Simulation summary

[vdW-DF-cx] SnPb2Si13 (#111) (remark: doubtful: it includes the strain energy of another functional's geometry): ΔE_f = 0.20 eV atom⁻¹